Calculated properties

Crystal	System	Method	Remark	Stable charge across the gap of amorphous In3GaZn2O8 [e]
Si on In's site near the interface of amorphous HfO2 on amorphous In3GaZn2O8	0.4 Å into the amorphous In3GaZn2O8 from interface 2, at a site bonded to 6 O	DFT-HSE06	one site in one model; shallow levels aren't counted; includes a wider rearrangement of the stack	1
Ga_Al near the a-Al2O3/a-In3GaZn2O8 interface	distance to interface 1 = 0.5 Å, in a-Al2O3, O coordination number 4	HISS	one site in one model; shallow levels aren't counted	0.00